Computed values

formula  theory  remark  eWF [eV]
LaTa on top of Al<sub>2</sub>O<sub>3</sub>  r2SCAN  a learned potential made the glass; this method failed a lab check: effective work function on HfO₂  3.385
crystalline Ir3Al on amorphous HfSiO4  r2SCAN  a learned potential made the glass; this method failed its lab check  4.976
largely disordered Ti<sub>3</sub>Ba on top of HfO<sub>2</sub>, interfacial oxygen 7 nm⁻²  r2SCAN  a learned potential made the glass; this method failed its lab check  3.283
crystalline HfYN<sub>2</sub> on top of ZrO<sub>2</sub>, interfacial oxygen 7 nm⁻²  r2SCAN  a learned potential made the glass; this method failed its lab check  5.635